Simulation summary

Formula  Symmetry  Theory  Result
SnIn2Te  I-42d  vdW-DF3-opt2  average volume per atom 37 Å^3/atom
WSb7Te16F48  P1  r2SCAN+rVV10  magnetic moment 0.0 Bohr magnetons per atom